wurtzite AlN in P63mc, #186, calcium-titanium pair (CaAl–TiAl), charge -1, spin 1/2, about Cs symmetry, nucleus: Al with 4 N at 1.83 to 1.90 Å, 3.1 Å from the atom with the most spin, mean of 2 alike by HSE06 => ²⁷Al C_Q -4.50 MHz, asymmetry of the EFG tensor 0.82, Voronoi atomic spin population ρ 0.004 electrons, s-orbital spin population in the atom's PAW sphere 0.002 electrons, net p-electron spin within the atom's projector augmented-wave sphere 0.001 electrons, atomic d spin population ρ_d (PAW sphere) 0.001 electrons
sapphire (Al2O3), cobalt in an interstitial position (Co_i), charge +2, spin 3/2, about Ci symmetry, nucleus: Al with 6 O at 1.82 to 1.99 Å and 1 Co at 2.25 Å, 2.25 Å from the atom with the most spin, mean of 2 alike by PBEsol on HSE06 geometries => ²⁷Al C_Q -2.92 MHz, Voronoi atomic spin population ρ -0.008 electrons